| Compound | Functional | Remark | Result |
|---|---|---|---|
| gas-phase reaction InCpMe2 → InMe2 + Cp | ωB97M(2)//PBE0-D3(BJ) | not checked against measurements | reaction enthalpy for bond cleavage at 298 K 264.4 kJ mol⁻¹ |
| gas-phase reaction MnCl → Mn + Cl | ωB97M-V//PBE0-D3(BJ) | - | reaction enthalpy for bond cleavage at 298 K 327.8 kJ mol⁻¹; Δ$_{r}$G (298 K, 1 bar) 302 kJ mol⁻¹; Δ$_{r}$G (500 K, 1 bar) 285 kJ mol⁻¹; Δ$_{r}$G (700 K, 1 bar) 267 kJ mol⁻¹ |